- Cs4BaI5 (R-3m): r²SCAN a-axis plasma frequency 1.88 eV, plasma energy along the b direction 1.88 eV, c-axis plasma energy ħω_p 0.13 eV